KYO2 (space group R-3m) by r2SCAN => K 3p orbital occupancy per atom 6.0, occupied K 3p band center relative to the valence band maximum -12.16 eV, Y 4d orbital occupancy per atom 1.2, occupied Y 4d band center relative to the valence band maximum -1.53 eV, O 2p orbital occupancy per atom 5.1, occupied O 2p band center relative to the valence band maximum -1.02 eV
orthorhombic Mg3In2Ga (space group Cmmm, orthorhombic) by r2SCAN => Ga 4p orbital occupancy per atom 2.8, Ga 4p-band center vs. EF (occupied states) -2.92 eV
rhombohedral K3U3GeS8 (space group R-3m, rhombohedral) by r2SCAN+rVV10 => K 3p orbital occupancy per atom 6.0, K 3p-band center vs. EF (occupied states) -14.69 eV, U 6d orbital occupancy per atom 2.3, U 5f orbital occupancy per atom 2.9, U 5f-band center vs. EF (occupied states) -0.92 eV, Ge 4s orbital occupancy per atom 1.9
tetragonal Ta2RuPdSn2 (space group I-42d, tetragonal) by r2SCAN => Ta 5d orbital occupancy per atom 3.8, occupied Ta 5d band center relative to the valence band maximum -1.91 eV, Ru 4d orbital occupancy per atom 7.4, occupied Ru 4d band center relative to the valence band maximum -2.31 eV, Pd 4d orbital occupancy per atom 9.1, occupied Pd 4d band center relative to the valence band maximum -4.19 eV
tetragonal TlGaSe2 (space group I4/mcm, tetragonal) by r2SCAN+rVV10 => Tl 6s orbital occupancy per atom 1.8, occupied Tl 6s band center relative to the valence band maximum -4.61 eV, Tl 6p orbital occupancy per atom 1.0, Ga 4s orbital occupancy per atom 1.0, occupied Ga 4s band center relative to the valence band maximum -6.99 eV, Ga 4p orbital occupancy per atom 1.7
orthorhombic BaLaFeO4 (space group Pnma, orthorhombic) by r2SCAN+U => Fe 3d orbital occupancy per atom 5.7, occupied Fe 3d band center relative to the valence band maximum -5.40 eV, O 2p orbital occupancy per atom 5.1, occupied O 2p band center relative to the valence band maximum -2.15 eV
orthorhombic La5Fe2Al3 (space group Cmcm, orthorhombic) by r2SCAN => La 5d orbital occupancy per atom 2.3, La 5d-band center vs. EF (occupied states) -1.48 eV, La 4f orbital occupancy per atom 0.1, La 4f-band center vs. EF (occupied states) -1.04 eV, Fe 3d orbital occupancy per atom 6.7, Fe 3d-band center vs. EF (occupied states) -2.36 eV
tetragonal Y2MgPd5Zn2 (space group P4/mbm, tetragonal) by r2SCAN => Y 4d orbital occupancy per atom 2.1, Y 4d-band center vs. EF (occupied states) -2.86 eV, Pd 4d orbital occupancy per atom 9.4, Pd 4d-band center vs. EF (occupied states) -3.31 eV, Zn 3d orbital occupancy per atom 9.9, Zn 3d-band center vs. EF (occupied states) -7.76 eV
Cs6H5Br (space group C2/m) by r2SCAN+rVV10 => Cs 5p orbital occupancy per atom 6.0, occupied Cs 5p band center relative to the valence band maximum -8.29 eV, H 1s orbital occupancy per atom 1.6, occupied H 1s band center relative to the valence band maximum -0.43 eV, Br 4p orbital occupancy per atom 5.8, occupied Br 4p band center relative to the valence band maximum -2.50 eV
monoclinic Ti4Cr2C3As3 (space group C2/c, monoclinic) by r2SCAN => Ti 3d orbital occupancy per atom 2.9, Ti 3d-band center vs. EF (occupied states) -2.84 eV, Cr 3d orbital occupancy per atom 5.0, Cr 3d-band center vs. EF (occupied states) -2.67 eV, C 2p orbital occupancy per atom 3.4, C 2p-band center vs. EF (occupied states) -3.75 eV
monoclinic CaLaPtGe2 (space group C2/m, monoclinic) by r2SCAN => La 5d orbital occupancy per atom 2.0, La 5d-band center vs. EF (occupied states) -2.47 eV, La 4f orbital occupancy per atom 0.2, La 4f-band center vs. EF (occupied states) -1.71 eV, Pt 5d orbital occupancy per atom 9.0, Pt 5d-band center vs. EF (occupied states) -3.35 eV
Cs4V2O3(SO4)4 (space group P-1) by r2SCAN => Cs 5p orbital occupancy per atom 6.0, occupied Cs 5p band center relative to the valence band maximum -5.56 eV, V 3d orbital occupancy per atom 2.9, occupied V 3d band center relative to the valence band maximum -3.57 eV, S 3p orbital occupancy per atom 1.2, occupied S 3p band center relative to the valence band maximum -5.95 eV